Calculated properties

We ran HSE06-D3(BJ)//r²SCAN+rVV10 on the etch step (*N)2(*NH)SiF + HF(g) + NH3(g) → (*N)2SiF2 + *NH2 + NH3(g) (HF breaking the Si-N back bond (to *NH), with NH3 as the proton's relay) on a-Si3N4 with 4.3 NH2/nm² and 4.3 NH/nm² (reacting Si: initial d(Si-F) = 1.61 Å, d(Si-N) = 1.70, 1.78, 1.82 Å, 1.70 Å bond broken, 1.16 nm² supercell) (remark: one patch of a glass that a learned potential made; one site of one small amorphous model; other bonds change too; the saddle covers only a later part of the step; the saddle may be that of another motion; the surface is metastable, as it has a lower form) and found that its computed gap of the thin slab with its surface states (at the transition state) is 4.58 eV. When the etch step (*Ge)(*Si)(*SiH)GeF + HF(g) → (*Ge)(*Si)GeF2 + *SiH2 (HF breaking the Ge-Si dimer bond) on (2×1) Si0.5Ge0.5(100) with one hydrogen atom chemisorbed on each atom of the surface dimers (Ge site, starting neighbours F 1.77 Å, Si 2.40 Å, Si 2.46 Å, Ge 2.44 Å, the 2.46 Å bond breaks, 1.22 nm² surface cell) is calculated with HSE06-D3(BJ)//r²SCAN+rVV10 (remark: its k-points omit Γ, so the gap may be too wide; one random arrangement of the alloy), the computed gap of the thin slab with its surface states (before the step) is 2.03 eV, the highest occupied level of the slab (before the step, relative to vacuum) is -5.60 eV, the lowest unoccupied level of the slab (before the step, relative to vacuum) is -3.56 eV, the computed gap of the thin slab with its surface states (at the transition state) is 1.98 eV and the computed gap of the thin slab with its surface states (with the products adsorbed) is 2.13 eV. When the etch step (*O)2SiF2 + HF(g) + H2O(g) → (*O)SiF3 + *OH + H2O(g) (HF breaking the Si-O back bond, with H2O as the proton's relay; once the site has reacted with 1 HF) on non-crystalline SiO2 bearing 4.1 fluorine atoms per nm² (1.45 nm² slab cell, reaction at the Si with starting bonds of 1.56 and 1.57 Å to F and 1.60 and 1.60 Å to O, of which the 1.60 Å one is cleaved) is calculated with HSE06-D3(BJ)//r²SCAN+rVV10 (remark: one edge is a state of the slab's back; one patch of a glass that a learned potential made; one site of one small amorphous model; the surface is metastable, as it has a lower form), the computed gap of the thin slab with its surface states (before the step) is 7.67 eV, the highest occupied level of the slab (before the step, relative to vacuum) is -9.83 eV, the lowest unoccupied level of the slab (before the step, relative to vacuum) is -2.16 eV, the computed gap of the thin slab with its surface states (after the step, with any gaseous product gone) is 7.71 eV, the highest occupied level of the slab (after the step, with any gaseous product gone, relative to vacuum) is -9.67 eV and the lowest unoccupied level of the slab (after the step, with any gaseous product gone, relative to vacuum) is -1.96 eV. When the etch step F2(g) → 2 F (together on the site's own Ge), with the surface's Ge-Ge and Ge-Ge parted, and Ge-Ge formed (the first reaction of F2 near the Ge-H end group's bond of (*Ge)(*GeH)2GeH) on H-Ge(110) surface with each top Ge atom singly terminated (periodic slab with a lateral area of 1.36 nm²) is calculated with HSE06-D3(BJ)//r²SCAN+rVV10 (remark: its k-points omit Γ, so the gap may be too wide), the computed gap of the thin slab with its surface states (before the step) is 2.47 eV, the highest occupied level of the slab (before the step, relative to vacuum) is -5.13 eV, the lowest unoccupied level of the slab (before the step, relative to vacuum) is -2.66 eV and the computed gap of the thin slab with its surface states (with the products adsorbed) is 1.75 eV. When the etch step (*Si)(*SiH)2SiH + F2(g) → (*Si)(*SiH)SiHF + *SiHF (F2 breaking the Si-Si chain bond) on H-Si(110) surface with each top Si atom singly terminated (periodic slab with a lateral area of 1.25 nm²) is calculated with HSE06-D3(BJ)//r²SCAN+rVV10 (remark: its k-points omit Γ, so the gap may be too wide; the molecule's second half may instead land elsewhere or escape), the computed gap of the thin slab with its surface states (with the products adsorbed) is 2.48 eV.